We ran r²SCAN on BiAsTa₂O₈ [P1̄, #2] and found that its directionally averaged hole effective mass (harmonic mean) is 1.434 m0 and its highest Γ-point phonon frequency of the simulation cell is 925.4 cm^-1.
We ran PBEsol on PtTeO4 [I-4] (remark: doubtful) and found that its directionally averaged hole effective mass (harmonic mean) is 3.250 m0.
We ran PBEsol on Cs₅Rb₃Te₄ [Pm, #6] and found that its directionally averaged hole effective mass (harmonic mean) is 1.199 m0, its Hill-averaged shear modulus G_H is 3.98 GPa, its polycrystalline Young's modulus (Hill) is 10.71 GPa, its highest Γ-point phonon frequency of the simulation cell is 93.54 cm^-1, its E_mix (ref. Cs₂Te and Rb₂Te, both Pnma) is -0.530 meV/atom and its ν_VRH is 0.344.
We ran MS2 on CaAl₂O₄ [P6₃22, #182] and found that its directionally averaged hole effective mass (harmonic mean) is 2.058 m0.
When BeHg₃TeS₃ [R3m, #160] is calculated with HSE06, the directionally averaged hole effective mass (harmonic mean) is 0.838 m0 and the E_mix (ref. BeHg₃Te₄ and BeHg₃S₄, both P4̄3m) is 22.95 meV/atom.
When ScAlN₂ [R3m, #160] (16 GPa) is calculated with r²SCAN (remark: doubtful), the directionally averaged hole effective mass (harmonic mean) is 3.526 m0.
When AuSbS₂ [P1̄, #2] is calculated with PBEsol, the directionally averaged hole effective mass (harmonic mean) is 0.398 m0, the Hill-averaged shear modulus G_H is 9.55 GPa, the polycrystalline Young's modulus (Hill) is 24.67 GPa, the ν_VRH is 0.292, the longitudinal wave speed c_L in a polycrystal is 2.274 km/s and the shear sound speed (polycrystalline) is 1.232 km/s.
We ran PBEsol on MgHgTe2 [Pmn21] and found that its directionally averaged hole effective mass (harmonic mean) is 0.077 m0, its Hill-averaged shear modulus G_H is 13.00 GPa, its polycrystalline Young's modulus (Hill) is 34.84 GPa, its ν_VRH is 0.340 and its longitudinal wave speed c_L in a polycrystal is 2.897 km/s.